Computed values

When AlGa2B6 (space group No. 166) is calculated with HSE06, the theoretical band gap is 0.0 eV. When Ca2Zn3SSe4 (space group R3m) is calculated with SevenNet-0 (machine-learned potential), the volume per atom is 27 Å³/atom. When titanium nitride bromide (space group No. 166) (cell parameters taken from ZrNBr) is calculated with r2SCAN+D3(BJ), the lowest zone-centre optic mode frequency (negative when imaginary) is 81.28 1/cm. We ran r2SCAN on LaNiAl (space group P-62m) and found that its volume per atom is 20 Å³/atom. We ran PET-MAD-S 1.6 (machine-learned potential) on CaAu2Si (space group R-3m) and found that its lowest zone-centre optic mode frequency (negative when imaginary) is 91.17 1/cm. We ran r2SCAN on Sn3PbSi (space group No. 160) and found that its lowest zone-centre optic mode frequency (negative when imaginary) is 22.10 1/cm. We ran PBEsol on K4H2ClBr (space group No. 10) (pressurized to 6 GPa) and found that its lowest zone-centre optic mode frequency (negative when imaginary) is 46.65 1/cm, its average electronic part of the relative permittivity is 2.905 and its long-wavelength index of refraction (isotropic average) is 1.704. We ran PBEsol on CaSeO4 (space group I41/amd) and found that its lowest zone-centre optic mode frequency (negative when imaginary) is 59.00 1/cm, its average electronic part of the relative permittivity is 3.051, its mean phonon thermal conductivity κph at a temperature of 300 K is 4.970 W/mK, its basal-plane (⊥ c) lattice thermal conductivity at room temperature is 4.294 W/mK, its κL along the c axis at room temperature is 6.324 W/mK and its orientation-averaged phonon thermal conductivity at room temperature for isotopically pure material is 5.006 W/mK. When WZnAl2 (space group No. 69) is calculated with HSE06, the volume per atom is 15 Å³/atom. We ran LDA on Ge2Si3C3 (space group Pm) and found that its heat of formation is 0.3 eV per atom. We ran HSE06 on Ti2Sn (space group P63/mmc) (+3% biaxial strain in the (0001) plane) and found that its lowest zone-centre optic mode frequency (negative when imaginary) is -77.12 1/cm. We ran AM05 on Ba2Sb (space group No. 225) and found that its D(E) averaged from about 0.2 eV below to about 0.2 eV above EF is 0.866 states/eV per atom and its average vF is 3.290 10⁵ m/s. When PdAu2Ga (space group No. 69) is calculated with PET-OMat-S (machine-learned potential), the volume per atom is 17 Å³/atom. We ran PBEsol on lithium zinc phosphide (space group No. 186) and found that its K0 is 73 GPa. We ran PBEsol on Cu2MnZrTe4 (space group No. 42) and found that its net magnetization is 0.0 μ_B/atom. When In4AsN3 (space group No. 221) is calculated with r2SCAN, the volumetric mass density is 7.756 g/cm^3, the average distance from each atom to its closest neighbor is 2.489 Å, the a-axis lattice constant is 4.978 Å, the average bond length from N to its 6 closest atoms is 2.489 Å and the average bond length from As to its 6 closest atoms is 2.489 Å.